DFT results

| Crystal | Symmetry | Case | Method | Remark | Result |
|---|---|---|---|---|---|
| Ni₃PSn₂Cl | R3m | neutral V_{Sn} defect (7-fold site), 28-atom cell | DFT-PBEsol | - | electronic density of states near the Fermi level (within about 0.4 eV) 0.566 states/eV per atom |
| Ti₄VCrC₄ | P-1 | S_{C} defect (next to 2 Cr, 3 Ti and 1 V), 1 in 12 | DFT (LDA) | - | electronic density of states near the Fermi level (within about 0.4 eV) 0.609 states/eV per atom |
| TaMoN₂ | P-3m1 | neutral V_{Mo} defect, 36-atom cell | DFT-PBE | - | electronic density of states near the Fermi level (within about 0.4 eV) 0.347 states/eV per atom |
| TiSSe | P3m1 | Cl substituting for Se, 1 in 9 | DFT (LDA) | doubtful | electronic density of states near the Fermi level (within about 0.4 eV) 0.331 states/eV per atom |
| BaFe2Al9 | P6/mmm | - | DFT-PBEsol | doubtful | electronic density of states near the Fermi level (within about 0.4 eV) 0.525 states/eV per atom |
| Ca₂Ni₆P₅ | I4/mmm | - | PW91 | - | electronic density of states near the Fermi level (within about 0.4 eV) 0.550 states/eV per atom |
| In | P6₃/mmc | Sn_{In} defect (site 2 of 2), 2.78% Sn | PBE+D3(BJ) | - | electronic density of states near the Fermi level (within about 0.4 eV) 0.470 states/eV per atom |
| Sn2SiGe7 | Cm | neutral Sn vacancy (next to 4 Ge), 30-atom cell | DFT-r2SCAN | - | electronic density of states near the Fermi level (within about 0.4 eV) 0.213 states/eV per atom |
| HfSiTe | P4/nmm | - | r2SCAN+rVV10 | - | electronic density of states near the Fermi level (within about 0.4 eV) 0.206 states/eV per atom |
| TiAl3 | C2/m | - | DFT-r2SCAN | - | electronic density of states near the Fermi level (within about 0.4 eV) 0.325 states/eV per atom |
| SnGe₃S₅Se₃ | Cm | - | DFT-PBEsol | doubtful | electronic density of states near the Fermi level (within about 0.4 eV) 0.185 states/eV per atom |
| NbWS₂Se₂ | P-6m2 | I_{Se} defect, 1 in 8 | PBE+D3(BJ) | doubtful | electronic density of states near the Fermi level (within about 0.4 eV) 0.301 states/eV per atom |
| SrAg₂Si₂ | I4/mmm | As_{Si} defect, 1 in 10 | DFT-PBE | - | electronic density of states near the Fermi level (within about 0.4 eV) 0.297 states/eV per atom |
| LaO | F-43m | - | DFT-PBE | doubtful | electronic density of states near the Fermi level (within about 0.4 eV) 1.300 states/eV per atom |
| ScNbC₂ | R-3m | under +1% of biaxial strain in the (0001) plane ({111} on the underlying cubic axes) | DFT-PBEsol | - | electronic density of states near the Fermi level (within about 0.4 eV) 0.178 states/eV per atom |
| Al₂Cu | P-3m1 | - | DFT-PBEsol | - | electronic density of states near the Fermi level (within about 0.4 eV) 0.273 states/eV per atom |
| Li₂AuAlAs₂ | R3m | - | DFT-PBEsol | - | electronic density of states near the Fermi level (within about 0.4 eV) 0.127 states/eV per atom |
| Re2MoO9 | Cmmm | N substituting for O (site 3 of 4), 1 in 18 | DFT-PBE | - | electronic density of states near the Fermi level (within about 0.4 eV) 0.245 states/eV per atom |
| La₁₂AlGaAs₂ | I4/mmm | - | RPBE+D3 | - | electronic density of states near the Fermi level (within about 0.4 eV) 1.197 states/eV per atom |
| ordered Ga₀.₅Al₀.₅Bi | P3m1 | under +2% of biaxial strain in the (0001) plane | DFT-PBEsol | - | electronic density of states near the Fermi level (within about 0.4 eV) 0.094 states/eV per atom |
| Nb₂Mo₂SeS₅ | Pm | - | LAK | - | electronic density of states near the Fermi level (within about 0.4 eV) 0.338 states/eV per atom |
| ordered W₀.₈₇₅Mo₀.₁₂₅ | P-4m2 | - | AM05 | - | electronic density of states near the Fermi level (within about 0.4 eV) 0.469 states/eV per atom |
| AgFeGa₄Se₈ | P1 | - | DFT-r2SCAN | - | electronic density of states near the Fermi level (within about 0.4 eV) 0.282 states/eV per atom; spin polarization ratio near the Fermi energy -18.80 %; largest single-site spin moment (m_max) 3.569 μ_B |
| ordered Ge₁.₅Si₁.₅C | P3m1 | Al_{Ge} defect (next to 1 Ge and 3 Si), 1 in 12 | PBE+D3 | - | electronic density of states near the Fermi level (within about 0.4 eV) 0.141 states/eV per atom |